1. Ti$_2$CoN$_2$ [I4/mmm, #139]: PBEsol (remark: doubtful) maximum spin magnetic moment on a single atom 0.631 μ_B
2. SrMgPd$_2$Hg [I$\bar{4}$m2, #119]: PBEsol lowest zone-center optical phonon frequency (negative if imaginary) 72.57 1/cm
3. Ni$_3$Au$_2$CuSn$_2$ [Pm, #6], -1.2% uniaxial strain along [100]: r2SCAN+SOC theoretical E$_{gap}$ 0.0 eV
4. TaWCr$_2$C$_4$ [C2/m, #12]: PBEsol (remark: without LO-TO splitting) top zone-centre optical mode 708 1/cm